Calculated properties

compound; system; method; tungsten–chlorine distance for the bond that the reaction cleaves [Å]; MBO of the W–Cl bond that breaks in the reaction; silicon–oxygen distance for the bond that the reaction cleaves [Å]; MBO of the Si–O bond that breaks in the reaction; tungsten–oxygen distance for the bond that the reaction forms [Å]; Mayer bond order (MBO) of the W–O bond created during the reaction
pre-reaction adduct of WCl5 with the OSiH2OSiH2OSiH2OSiH2 ring en route to W(OSiH2OSiH2OSiH2OSiH2Cl)Cl4 in the gas phase; "doublet; second reactant: a molecular model of a siloxane ring of four Si; surface modeled: silica"; ωB97X-D3(BJ); 2.32; 1.02; 1.71; 0.84; 2.23; 0.30